Calculated properties

Task: estimate the ωB97M-V//ωB97X-D3(BJ) (ωB97X-V for some structures) result for the gas-phase protolysis RuF5 + H2O2 → Ru(OOH)F4 + HF (remark: this method missed its lab check on activation energies).
Answer: Δ‡H at 298 K (quartet path, vs. separated reactants) -39.2 kJ mol⁻¹

Q: What does ωB97M-V//ωB97X-D3(BJ) give for the reaction of IrF6 with CH3SH to form Ir(CH3S)F5 and HF in the gas phase (remark: this method missed its lab check on activation energies; strong spin-orbit coupling is left out)?
A: The doublet TS enthalpy relative to isolated reactants (T = 298 K) is 41.7 kJ mol⁻¹.

Q: What does PBE0-D3(BJ)//ωB97X-D3(BJ) give for the gas-phase oxidative addition Mo(EtCp)2 + CH4 → MoH(EtCp)2(CH3) (remark: the same calculation in ωB97M-V missed its lab check on activation energies)?
A: The ΔH‡ (298 K, triplet path, vs. separated reactants) is 164.6 kJ mol⁻¹.

Task: estimate the r2SCAN-D4//ωB97X-D3(BJ) (ωB97X-V for some structures) result for the reaction of WOF4 with SiH2Cl2 to form WO(SiHCl2)F3 and HF in the gas phase (remark: not checked against measurements).
Answer: ΔH‡(298 K) relative to separated reactants on the singlet surface 187.9 kJ mol⁻¹

Task: estimate the PBE0-D3(BJ)//ωB97X-D3(BJ) result for the ligand swap between SiH2(CH3)(N(CH3)2) and AlH3 in the gas phase, forming SiH3N(CH3)2 + AlH2(CH3) (remark: not checked against measurements).
Answer: ΔH‡(298 K) relative to separated reactants on the singlet surface 39.2 kJ mol⁻¹

Task: estimate the PW6B95-D3(BJ)//ωB97X-D3(BJ) result for the gas-phase protolysis SiH3N(CH3)2 + HN(CH3)2 → SiH2(N(CH3)2)2 + H2 (remark: the same calculation in ωB97M-V missed its lab check on activation energies).
Answer: ΔH‡(298 K) relative to separated reactants on the singlet surface 118.8 kJ mol⁻¹

Task: estimate the PBE0-D3(BJ)//ωB97X-D3(BJ) result for the gas-phase ligand exchange InF3 + Si(CH3)3(N(CH3)2) → In(N(CH3)2)F2 + SiF(CH3)3 (remark: not checked against measurements).
Answer: ΔH‡(298 K) relative to separated reactants on the singlet surface -58.4 kJ mol⁻¹

Task: estimate the r2SCAN-D4//ωB97X-D3(BJ) result for gas-phase abstraction from SiCl(CH3)3 by atomic chlorine to form SiCl(CH2)(CH3)2 and HCl (remark: the same calculation in ωB97M-V missed its lab check on activation energies; the saddle lies below the separated products).
Answer: doublet TS enthalpy relative to isolated reactants (T = 298 K) -41.4 kJ mol⁻¹

Q: What does PBE0-D3(BJ)//ωB97X-D3(BJ) give for the gas-phase protolysis Mo(CH2CHCH2)Cp(CO)2 + (CH3)2NNH2 → Mo(CH3N(CH3)NH)Cp(CO)2 + CH3CHCH2 (remark: the same calculation in ωB97M-V missed its lab check on activation energies)?
A: The ΔH‡(298 K) relative to separated reactants on the singlet surface is 106.8 kJ mol⁻¹.

Q: What does r2SCAN-D4//ωB97X-D3(BJ) give for the reaction of ZrCl4 with CH3CH2OH to form Zr(CH3CH2O)Cl3 and HCl in the gas phase (remark: the same calculation in ωB97M-V missed its lab check on activation energies; the saddle lies below the separated products)?
A: The ΔH‡(298 K) relative to separated reactants on the singlet surface is -12.5 kJ mol⁻¹.

Q: What does r2SCAN-D4//ωB97X-D3(BJ) give for the gas-phase abstraction from the aluminum complex Al(N(CH3)2)3 by O, yielding Al(CH3NCH2)(N(CH3)2)2 and OH (remark: the same calculation in ωB97M-V missed its lab check on activation energies; the saddle lies below the separated products)?
A: The ΔH‡ (298 K, triplet path, vs. separated reactants) is -250.7 kJ mol⁻¹.

Task: estimate the ωB97M-V//ωB97X-D3(BJ) result for the gas-phase protolysis Co(EtCp)2 + HI → Co(EtCp)I + EtCpH (EtCpH: 1-ethylcyclopentadiene) (remark: this method missed its lab check on activation energies).
Answer: Δ‡H at 298 K (quartet path, vs. separated reactants) 63.4 kJ mol⁻¹